Computed values

Compound  Space group  Method  Result
SrAu2GeSe4  I222  r²SCAN+rVV10  elastic constant (C44) 5.5 GPa; elastic constant (C55) 14.1 GPa; elastic constant (C66) 8.5 GPa
LaPdCuGa intermetallic  R3m  DFT (r2SCAN)  permittivity at 633 nm (ε1) -5.7; permittivity at 633 nm (ε2) 11
ErFe2Ge2  I4/mmm  DFT (r2SCAN)  interband ε2 (0.5 eV) 28; interband ε2 (0.75 eV) 27; interband ε2 (1 eV) 28; interband ε2 (1.25 eV) 25; interband ε2 (1.5 eV) 24; interband ε2 (2 eV) 15
cesium ruthenium oxide (Cs₄RuO₄)  C2/m  r²SCAN+rVV10  shear modulus 13.2 GPa; Young's modulus 34.9 GPa; Poisson ratio 0.32; density 5.41 g/cm³; hydrostatic bulk modulus 30.3 GPa; universal anisotropy index 1.2
TiPdAuAl intermetallic  F4̄3m  DFT (r2SCAN)  shear modulus 26.1 GPa; Young's modulus 74.5 GPa; Poisson ratio 0.42; density 10 g/cm³; hydrostatic bulk modulus 165 GPa; universal anisotropy index 13
Pt₁₃In₉ intermetallic  C2/m  DFT (r2SCAN)  bulk modulus 168 GPa
YbRuIrSi2  I-4m2  DFT (r2SCAN)  net moment 0.06 μB/atom
3C-SiC  F-43m  DFT (r2SCAN)  mean Bader charge (Si) 2.87 e; mean Bader charge (C) -2.87 e
ZrRhIrIn intermetallic  F4̄3m  DFT (r2SCAN)  site moments (Rh) 0.32 μB; site moments (Ir) 0.18 μB
calcium zinc tungsten oxide (Ca₂ZnWO₆)  C2/m  DFT (r2SCAN)  mean Bader charge (Ca) 1.62 e; mean Bader charge (Zn) 1.41 e; mean Bader charge (W) 3.12 e; mean Bader charge (O) -1.30 e
B2 HfPt  -  DFT (r2SCAN)  permittivity at 633 nm (ε1) -11; permittivity at 633 nm (ε2) 9.1
VCr₂Ni₉ intermetallic  P4/mmm  DFT (r2SCAN)  interband ε2 (3 eV) 18; interband ε2 (5 eV) 6.2
Pd₂Au intermetallic  Immm  DFT (r2SCAN)  electrons per atom (filled shells, Pd 4d) 9.3; band centre from the Fermi level (filled shells, Pd 4d) -2.13 eV; electrons per atom (filled shells, Au 5d) 9.7; band centre from the Fermi level (filled shells, Au 5d) -3.94 eV
La3PuO8  Cmcm  r²SCAN shifted to the HSE06 gap  refractive index at long wavelengths 2.24; electronic permittivity 5.01; refractive index at 589 nm 2.34; birefringence at long wavelengths 0.019; birefringence at 589 nm 0.028; Abbe number 14
Th₂Au₃Zn intermetallic  Imm2  DFT (r2SCAN)  quadrupole coupling size (Zn) 29.8 MHz; highest NQR line (Zn) 8.93 MHz
AcCoPaO5  C2/c  r²SCAN+U  volume 16.0 Å³/atom
SrInSnBi intermetallic  Pmmm  r²SCAN+rVV10  reflectance (450 nm) 74 %; reflectance (550 nm) 75 %; reflectance (633 nm) 76 %; reflectance (650 nm) 76 %
ordered NiGa₀.₅Al₀.₅  Fm3̄m  DFT (r2SCAN)  colour CIELAB (L*) 65; colour CIELAB (a*) 5; colour CIELAB (b*) -14; colour CIELAB (C*) 15
C13H14BrCuN3O6  P-1  r²SCAN+rVV10  energy of formation -0.27 eV/atom
scandium nickel silicide (Sc₆Ni₁₈Si₁₁)  Immm  DFT (r2SCAN)  electrons per atom (filled shells, Sc 3d) 2.0; band centre from the Fermi level (filled shells, Sc 3d) -2.78 eV; electrons per atom (filled shells, Ni 3d) 8.9; band centre from the Fermi level (filled shells, Ni 3d) -2.43 eV; electrons per atom (filled shells, Si 3p) 3.2; band centre from the Fermi level (filled shells, Si 3p) -4.38 eV
Hf₄Zn₃Al intermetallic  Pmm2  DFT (r2SCAN)  volume 18.3 Å³/atom
nickel palladium silicide (Ni₂PdSi)  Cmcm  DFT (r2SCAN)  unscreened plasma energy of free electrons 4.80 eV; least unscreened plasma energy over polarisations 4.44 eV; lowest plasmon 18.79 eV; plasmonic quality −ε1/ε2 at 633 nm 0.27; sunlight absorbed by an opaque piece 39 %; daylight through a 10 nm film 29 %
chromium vanadium molybdenum oxide (CrVMoO₇)  P1̄  r²SCAN+U  gap slope with pressure -26.6 meV/GPa; calculated gap slope with log volume 2.10 eV; calculated least direct gap slope with log volume 1.14 eV; log moment slope with log volume 0.14; hydrostatic bulk modulus 79.1 GPa
rubidium manganese oxide (RbMnO₂)  P1̄  hybrid DFT (HSE06)  calculated band gap 3.76 eV
potassium barium mercury chloride (K₂BaHgCl₆)  R3  hybrid DFT (HSE06)  calculated least direct gap 4.58 eV; calculated band gap with spin-orbit coupling 4.30 eV; calculated least direct gap with spin-orbit coupling 4.55 eV
ordered Mg₀.₂₅Hg₀.₂₅Cd₀.₅S  I4̄2m  r²SCAN+rVV10  mean Bader basin volume (Mg) 6.3 Å³; mean Bader basin volume (Hg) 25.1 Å³; mean Bader basin volume (Cd) 20.4 Å³; mean Bader basin volume (S) 30.9 Å³
FrRb₄Au₅ intermetallic  P4/mmm  DFT (r2SCAN)  electrons per atom (filled shells, Rb 4p) 6.0; band centre from the valence band top (filled shells, Rb 4p) -11.51 eV; electrons per atom (filled shells, Au 5d) 9.9; band centre from the valence band top (filled shells, Au 5d) -2.66 eV
Mg₁₆Al₁₂Sn intermetallic  Cm  DFT (r2SCAN)  states at the Fermi level 0.36 per eV per atom
strontium silver bismuth antimonide (SrAg₂BiSb)  P4/nmm  r²SCAN+rVV10  elastic constant (C11) 78.1 GPa; elastic constant (C12) 52.2 GPa; elastic constant (C13) 41.9 GPa; elastic constant (C33) 91.6 GPa; elastic constant (C44) 19.2 GPa; elastic constant (C66) 22.7 GPa
barium copper phosphide (BaCu₄P₁₀)  R3m  DFT (r2SCAN)  electrons per atom (filled shells, Ba 5p) 6.0; band centre from the valence band top (filled shells, Ba 5p) -13.24 eV; electrons per atom (filled shells, Cu 3d) 9.7; band centre from the valence band top (filled shells, Cu 3d) -2.99 eV; electrons per atom (filled shells, P 3p) 3.7; band centre from the valence band top (filled shells, P 3p) -4.11 eV
RbAu(SeO4)2  C2/m  r²SCAN shifted to the HSE06 gap  refractive index at long wavelengths 1.86; electronic permittivity 3.44; refractive index at 589 nm 1.91; birefringence at long wavelengths 0.235; birefringence at 589 nm 0.279; Abbe number 21
GaCrSbO6  P42nm  r²SCAN+U  mean electron mass 5.60 m_e